DFT results

| Formula | Space group | Case | Theory | Remark | Result |
|---|---|---|---|---|---|
| MnIr5Sn6 | P-62m, No. 189 | near configuration | MS2 | doubtful: it includes the strain energy of another functional's geometry | binding energy Eb of the defect pair (negative for attraction) 0.308 eV |
| Sr2ZnNBi | P21/m, No. 11 | (010) face, 4.2-Å-thick slab | r²SCAN+D3(BJ)-ATM | - | surface energy σ 0.72 J/m^2 |
| AuCu | Pm-3m | (110) surface, 8.6 Å film | rev-vdW-DF2 | - | calculated Eg 0.00 eV |
| NbVW | Imma, No. 74 | neutral tungsten-site vacancy, relative to the pure elements, supercell of 36 atoms | r2SCAN | - | energy of formation 3.77 eV |